Crystal & Case & Functional & Remark & Result \\
\hline
Re_4 cluster on a 1T-HfS$_2$ monolayer & lowest form found, unreacted with the surface & HSE06+D3(BJ)//r²SCAN+rVV10 & the same calculation in r2SCAN+rVV10 missed its lab check; rests on an intact structure that is metastable against reacting with the surface & island binding energy per atom with respect to well-separated adatoms (> 0 if bound) 0.68 eV; per-atom atomization energy of the supported cluster, to free atoms and the bare surface 4.23 eV; splitting energy into 2-atom + 2-atom adsorbed clusters 3.24 eV \\
a 3-atom Ti cluster on Si(100)-(2×1), with one H on each dimer atom & lowest form found, including any reaction with the surface & PBEsol & the same calculation in r2SCAN+rVV10 missed its lab check; an atom lies within the surface; it reacts with the surface, and a lower structure may well be missing & island binding energy per atom with respect to well-separated adatoms (> 0 if bound) 1.01 eV \\
4-atom Nb cluster on the bare m-HfO$_2$($\bar{1}$11) surface & lowest form found, unreacted with the surface & r²SCAN+rVV10 & this method missed its lab check; rests on an intact structure that is metastable against reacting with the surface & island binding energy per atom with respect to well-separated adatoms (> 0 if bound) 1.97 eV; detachment energy of one atom to an isolated adatom 2.57 eV \\